First-principles data

Within DFT-PBEsol, CdSnGeZnO₄ (Pm, no. 6) (+1.5% shear strain between [010] and [001]) (remark: doubtful) is found to have a direction-averaged optical dielectric constant of 10.64 and a polarization-averaged long-wavelength refractive index of 3.262.

SnPb5Si2 (I-4) was studied in DFT (r2SCAN), where its electronic density of states near the Fermi level (within about 0.2 eV) equals 0.144 states/eV per atom.

Within SCAN+rVV10, MgSiF6 (Fm-3m) is found to have an electron band mass of 0.58 m0.

Within HISS, Ga₂TaAsO₈ (Cmmm, no. 65) is found to have a theoretical min. direct gap of 4.147 eV.